{"compound": "HfOsPdSb2Zr", "space_group": "R3m", "method": "DFT (PBEsol)", "bulk modulus B0 [GPa]": 148}
{"compound": "RhSn3", "space_group": "Cmce", "method": "phonons alone in r2SCAN, at 300 K", "r2SCAN electron mean free path at room temperature [nm]": 8.7}
{"compound": "CuPt-ordered In0.5Ga0.5P", "method": "r2SCAN meta-GGA", "theoretical density [g/cm^3]": 4.45, "decomposition energy (negative if stable) [meV atom⁻¹]": 42, "crystal binding energy relative to isolated atoms [eV atom⁻¹]": 3.41}
{"compound": "COSc2", "space_group": "R-3m", "system": "temperature: 300, bands: hse06, doping: 19", "method": "Boltzmann transport with scattering in proportion to the density of states (r2SCAN's bands fitted to HSE06's, with spin-orbit coupling)", "Seebeck coefficient at room temperature and an electron concentration of 10¹⁹ cm⁻³ (scattering rate proportional to the DOS) [uV/K]": -212, "Seebeck coefficient at room temperature and a hole concentration of 10¹⁹ cm⁻³ (scattering rate proportional to the DOS) [uV/K]": 251}
{"compound": "BiTe2", "space_group": "C2/m", "system": "temperature: 600, bands: hse06, carriers: electrons, doping: 19", "method": "AMSET without the carriers' screening of phonons (r2SCAN's bands fitted to HSE06's, with spin-orbit coupling)", "fraction of electron scattering due to polar phonons in the pure crystal at 600 K [%]": 92, "polar optical phonon scattering rate of electrons in the pure crystal at 600 K [per ps]": 69.0, "n-type electrical conductivity from AMSET at a carrier density of 10¹⁹ cm⁻³ and T = 600 K [S/cm]": 188, "n-type Seebeck coefficient S (10¹⁹ cm⁻³, 600 K, AMSET) [uV/K]": -209}
{"compound": "AsIZn2", "space_group": "I-42d", "method": "an optimally tuned hybrid (PBE-based, with a spin-orbit correction)", "theoretical lowest direct band gap minus fundamental band gap from the optimally tuned hybrid [eV]": 0.00}
{"compound": "Al2GeO5", "space_group": "C2/c", "method": "HSE06 hybrid DFT", "cell volume per atom [Å³ per atom]": 9.0}
{"compound": "Hf2InPt2Sb", "space_group": "I-42d", "method": "Meep, on r2SCAN with the gap of HSE06", "ER of the wire-grid polarizer (WGP) at 365 nm [dB]": 48.9, "wire grid polarizer transmission (365 nm) [%]": 60}
{"compound": "Ba2CuO4", "space_group": "I4/mmm", "method": "r2SCAN meta-GGA", "magnetic moment per atom [Bohr magnetons per atom]": 0.00}
{"compound": "MgHgCd2S4", "space_group": "I-42m", "method": "r2SCAN+rVV10", "κ_lat along the a axis at room temperature from the phonon Boltzmann equation in r2SCAN [W m⁻¹ K⁻¹]": 2.10, "lattice thermal cond. κ_latt ∥ b (T = 300 K, r2SCAN, Boltzmann eq.) [W m⁻¹ K⁻¹]": 2.10, "lattice thermal conductivity along the c axis at room temperature (BTE, r2SCAN) [W m⁻¹ K⁻¹]": 1.64, "cutoff MFP giving half of the total lattice thermal conductivity at room temperature by the BTE with the r2SCAN meta-GGA [nm]": 28.5, "r2SCAN-BTE orientationally averaged lattice thermal conductivity at room temperature in the isotopically pure limit [W m⁻¹ K⁻¹]": 1.98, "Γ_4ph/Γ_total of heat-carrying phonons at room temperature (r2SCAN, BTE) [%]": 34.7}
{"compound": "AsSiTi", "space_group": "P4/nmm", "method": "r2SCAN meta-GGA", "formation energy per atom [eV atom⁻¹]": -0.66}
{"compound": "TaW7", "space_group": "Im-3m", "method": "r2SCAN meta-GGA", "formation energy per atom [eV atom⁻¹]": -0.06}